{"formula": "α-cristobalite SiO2(101), θ(F) = 4.9 nm⁻²", "case": "ligand transfer F* + GeCl4 → Cl* + GeFCl3, which hands Cl to a top Si atom (originally bonded to 3 O and 1 F), 1.63 nm² cell", "xc": "ωB97M-V//r2SCAN+rVV10 with a CCSD(T) cluster correction", "remark": "r2SCAN+rVV10 missed its lab check on barriers", "activation energy from the adsorbed state [eV]": 2.36, "saddle-point energy relative to the separated reactants [eV]": 1.97, "reverse activation energy from the adsorbed products [eV]": 1.61, "overall activation energy with desorption included, taken as the largest climb from any state to a later one [eV]": 2.36}